According to r²SCAN+rVV10, the band of the Al-Cl stretch of Cl bonded to Al (one mode per cell) at the reacting site after the step MoCl5 → MoCl4* + Cl* on bare Al(111) (1.1 nm² cell) (remark: not checked against measurements; the product may have lower forms) has an infrared intensity (per cell, field normal to the surface) of 12 km/mol. At the r²SCAN+rVV10 level, the band of the Si-O stretch of O bonded to Al and Si (mixed with the Al-O stretch of O bonded to Al and Si; one mode per cell) at the reacting site after the step O-SiMe3* + Al2Me6 → O-Al2Me5* + SiMe4 (earlier: SiMe3(NMe2) binds at O-H and loses NMe2 as HNMe2) on OH-terminated α-cristobalite SiO$_2$(101) with 4.9 single Si-OH groups per nm² (in-plane cell area of 1.6 nm²) (remark: not checked against measurements; the product may have lower forms) shows an infrared intensity (per cell, field normal to the surface) of 310 km/mol. According to rev-vdW-DF2, the band of the antisymmetric C-H stretch of CH3 bonded to Si (6 modes per cell) at the reacting site after the step N-H* + SiMe3(NMe2) → N-SiMe3* + HNMe2 on amorphous Si$_3$N$_4$ at surface coverages of 4.3 nm⁻² for NH$_2$ and 4.3 nm⁻² for NH (in-plane cell area of 1.2 nm²) (remark: not checked against measurements; one small patch, and a learned potential made the glass; the product may have lower forms) has an infrared intensity (per cell, field normal to the surface) of 32 km/mol. According to PBEsol, the band of the Si-H stretch of SiH bonded to two Ge and Si (one mode per cell) at the reacting site after the step SiH3CH3(g) → SiH2CH3* + H* (at the two atoms of one dimer (bare Si and bare Si)) on clean Si$_{0.25}$Ge$_{0.75}$(001) with the 2×1 reconstruction (in-plane cell area of 2.5 nm²) (remark: not checked against measurements; the product may have lower forms) has an infrared intensity (per cell, field normal to the surface) of 11 km/mol. At the rev-vdW-DF2 level, the band of the O-C stretch of CH3 bonded to O (2 modes per cell) at the reacting site after the step O-H* + SiPh(OMe)3 → O-SiPh(OMe)2* + MeOH on hydroxyl-covered (0001) face of alpha-Al$_2$O$_3$ with 15.3 bridged OH groups/nm² (in-plane cell area of 1.4 nm²) (remark: not checked against measurements; the product may have lower forms) shows an infrared intensity (per cell, field normal to the surface) of 82 km/mol. At the r²SCAN+rVV10 level, the band of the antisymmetric C-H stretch of CH3 bonded to N (2 modes per cell) at the reacting site before the step NMe2* → NMe* + CH3* (earlier: NMe2 is adsorbed alone) on clean Ru(0001) (in-plane cell area of 1.0 nm²) (remark: not checked against measurements) shows an infrared intensity (per cell, field normal to the surface) of 0.0 km/mol. At the rev-vdW-DF2 level, the band of the symmetric Co-O stretch of O bonded to three Co (one mode per cell) at the reacting site after the step MoO2Cl2 → MoOCl2* + O* on clean Co(0001) (in-plane cell area of 0.8 nm²) (remark: not checked against measurements; the product may have lower forms) shows an infrared intensity (per cell, field normal to the surface) of 2.3 km/mol. At the PBEsol level, the band of the symmetric B-H stretch of BH2 bonded to two Ge (one mode per cell) at the reacting site after the step B2H6(g) → BH3* + BH3(g) (at two bonded surface atoms (bare Ge and bare Ge)) on Si(110) with adsorbed H covering the rest of the surface (in-plane cell area of 1.3 nm²) (remark: not checked against measurements; the product may have lower forms; rough, from few k-points) shows an infrared intensity (per cell, summed over both in-plane directions) of 2.0 km/mol. According to rev-vdW-DF2, the band of the rock of CH3 bonded to Si (the highest in wavenumber of 3 such; 2 modes per cell) at the reacting site after the step SiMe2(NMe2)2 → SiMe2(NMe2)* + NMe2* on bare monoclinic HfO2(-111) (1.3 nm² cell) (remark: not checked against measurements; the product may have lower forms) has an infrared intensity (per cell, field normal to the surface) of 1.0 km/mol. According to rev-vdW-DF2, the band of the rock of CH3 bonded to Mo and Si (mixed with the rock of CH3 bonded to Si; the higher in wavenumber of 2 such; one mode per cell) at the reacting site before the step F* + SiMe3* → SiMe3F (earlier: SiMe3F dissociates at its bond to F) on bare Mo(110) (1.1 nm² cell) (remark: not checked against measurements) has an infrared intensity (per cell, field normal to the surface) of 29 km/mol. At the rev-vdW-DF2 level, the band of the symmetric C-H stretch of CH3 bonded to Si (3 modes per cell) at the reacting site after the step SiMe3(NMe2) → SiMe3* + NMe2* on bare InAs(110) (in-plane cell area of 1.6 nm²) (remark: not checked against measurements; the product may have lower forms) shows an infrared intensity (per cell, field normal to the surface) of 4.1 km/mol. At the PBEsol level, the band of the O-H stretch of OH bonded to Ti (one mode per cell) on hydroxylated anatase TiO2(001), with 4.7 terminal OH per nm² (1.3 nm² cell) (remark: not checked against measurements; the real surface's full reconstruction is left out) shows an infrared intensity (per cell, field normal to the surface) of 80 km/mol. According to PBEsol, the band of the bend of GeH bonded to Ge and two Si (2 modes per cell) at the reacting site after the step O-H* + SiMe3(NMe2) → O-SiMe3* + HNMe2 on Si$_{0.5}$Ge$_{0.5}$(100) dimer row with OH on Si and H on Ge in every dimer, alternating side to side (in-plane cell area of 1.2 nm²) (remark: not checked against measurements; one random arrangement of the alloy; the product may have lower forms; rough, from few k-points) has an infrared intensity (per cell, summed over both in-plane directions) of 760 km/mol. According to r²SCAN+rVV10, the band of the scissor of NH2 bonded to Ga (one mode per cell) at the reacting site after the step N-H* + SiMe3(NMe2) → N-SiMe3* + HNMe2 on GaN(10-10), with one NH2 on each top Ga and one H on each top N (1.0 nm² cell) (remark: not checked against measurements; the product may have lower forms) has an infrared intensity (per cell, field normal to the surface) of 3.0 km/mol. At the PBEsol level, the band of the antisymmetric Ga-N stretch of N bonded to two C and two Ga (mixed with the skeletal bend at N bonded to two C and two Ga; skeletal bend at Ga bonded to N and three O; one mode per cell) at the reacting site after the step SiMe3(NMe2) → SiMe3* + NMe2* on bare beta-Ga$_2$O$_3$ (010) (in-plane cell area of 1.4 nm²) (remark: not checked against measurements; the product may have lower forms) shows an infrared intensity (per cell, field normal to the surface) of 3.2 km/mol. At the r²SCAN+rVV10 level, the band of the antisymmetric Mo-Cl stretch of Cl bonded to Ir and Mo (one mode per cell) at the reacting site after the step MoOCl4 → MoOCl3* + Cl* on bare Ir(111) (1.0 nm² cell) (remark: not checked against measurements; the product may have lower forms) shows an infrared intensity (per cell, field normal to the surface) of 0.0 km/mol.